DFT results

At the r2SCAN+rVV10 level, a surface Si atom (bonded to 4 O; 2.3 Å below the surface's top heavy atom; one of 4 alike) of SiO₂(101) (α-cristobalite, single SiOH: 4.9 nm⁻²) shows a shortest bond length Si-O of 1.61 Å and a longest bond length Si-O of 1.62 Å.